formula	space group	system	method	ionization energy [eV]
InTe	-	neutral Te vacancy in a sheet, 36-atom cell	SCAN	5.3
PtS2	-	sheet	PBEsol+U+SOC	6.3
Cs3ClBr2	P-3m1, No. 164	(10-10)-oriented surface, t_film = 8.7 Å	vdW-DF3-opt2	5.1
SrGeF6	Fm-3m, No. 225	(110)-oriented surface, t_film = 5.9 Å	r2SCAN+SOC	8.9